First-principles data

[r2SCAN] Zn3(PO4)2 (Cmce): G-modulus = 33 GPa, Young's modulus E = 87 GPa
[r2SCAN] CaCO₃ (C2/c, #15): G-modulus = 61 GPa, Young's modulus E = 153 GPa [experiment: CaCO3 (R-3c): Young's modulus 88.3 GPa (polycrystal, pressed powder compact, 8 um particles, extrapolated to zero porosity, beam bending); CaCO3 (calcite, R-3c): shear modulus 32 GPa (298 K, polycrystalline average)]
[r2SCAN] Mn₃Fe₃BAs₂ (P-62m, #189): G-modulus = 95 GPa, Young's modulus E = 235 GPa
[r2SCAN] KClF₄ (I4/mcm, #140): G-modulus = 8 GPa, Young's modulus E = 22 GPa
[r2SCAN] BiCo₂O₆ (P-31m, #162): G-modulus = 87 GPa, Young's modulus E = 213 GPa
[r2SCAN] Zr₂Be₂SiB (P-62m, #189): G-modulus = 136 GPa, Young's modulus E = 316 GPa
[r2SCAN] Zr₄NiSi₄ (C2/m, #12): G-modulus = 97 GPa, Young's modulus E = 242 GPa
[r2SCAN] ZrO2 (Cmcm): G-modulus = 21 GPa, Young's modulus E = 58 GPa [experiment: ZrO2 (baddeleyite, P21/c): shear modulus 97 GPa; ZrO2 (phase not stated): Young's modulus 205 GPa (298 K)]
[r2SCAN+U] YTi₁₅O₂₄ (P1, #1): G-modulus = 68 GPa, Young's modulus E = 181 GPa
[r2SCAN] Sc₈N₅ (R-3m, #166): G-modulus = 69.4 GPa, Young's modulus E = 175 GPa
[r2SCAN+U+rVV10] Cr₃Si₄O₁₂ (P2₁, #4): G-modulus = 80 GPa, Young's modulus E = 203 GPa
[r2SCAN] YFe₁₀Ge₂ (I4/mmm, #139): G-modulus = 45 GPa, Young's modulus E = 120 GPa
[r2SCAN+rVV10] Cu₂MgGeSe₄ (I-4, #82): G-modulus = 25 GPa, Young's modulus E = 66 GPa
[r2SCAN] Mn₂₂GaB₆ (Fm-3m, #225): G-modulus = 112 GPa, Young's modulus E = 250 GPa
[r2SCAN+U] AlMoO₃ (P2₁/m, #11): G-modulus = 62 GPa, Young's modulus E = 160 GPa
[r2SCAN] ZrTi₂NbMoN₅ (R3m, #160): G-modulus = 171 GPa, Young's modulus E = 429 GPa
[r2SCAN] ordered Ge₀.₅Si₀.₅O₂ (P-42₁m, #113): G-modulus = 183 GPa, Young's modulus E = 451 GPa
[r2SCAN+U] Y₃Ni₃Fe₂O₁₂ (Ia-3d, #230): G-modulus = 77 GPa, Young's modulus E = 199 GPa
[r2SCAN] Be4AlO4N (R-3m): G-modulus = 177 GPa, Young's modulus E = 423 GPa
[r2SCAN] Cs₂Sr(TeO₄)(TeO₃) (P3m1, #156): G-modulus = 12 GPa, Young's modulus E = 32 GPa
[r2SCAN+rVV10] Ag₂S (Cmcm, #63), spin-unpolarized: G-modulus = 10.4 GPa, Young's modulus E = 29 GPa
[r2SCAN+U] NaCu₂ScF₈ (C2/m, #12): G-modulus = 29 GPa, Young's modulus E = 74 GPa
[r2SCAN+U] Sr₂VO₄ (I4/mmm, #139): G-modulus = 78 GPa, Young's modulus E = 196 GPa
[r2SCAN] YMnGa (P4/nmm, #129): G-modulus = 46 GPa, Young's modulus E = 114 GPa
[r2SCAN] Ti3Mn3C (Fd-3m): G-modulus = 102 GPa, Young's modulus E = 222 GPa
[r2SCAN+rVV10] Sr₂MgHgSn₂ (P3m1, #156): G-modulus = 29 GPa, Young's modulus E = 70 GPa
[r2SCAN] Li₁₄MgNi₃N₆ (P31m, #157): G-modulus = 36 GPa, Young's modulus E = 90 GPa
[r2SCAN] Pd₃Te₂ (P2₁/m, #11): G-modulus = 22 GPa, Young's modulus E = 58 GPa
[r2SCAN] Ti₃VMn₂C (F-43m, #216): G-modulus = 71 GPa, Young's modulus E = 178 GPa
[r2SCAN+D4] tetradymite-type Sb₂Te₂Se (R-3m, #166): G-modulus = 18 GPa, Young's modulus E = 45 GPa
[r2SCAN] BC₆N (R3m, #160): G-modulus = 500 GPa, Young's modulus E = 1080 GPa
[r2SCAN+U] CoHfO3 (P63cm): G-modulus = 70 GPa, Young's modulus E = 187 GPa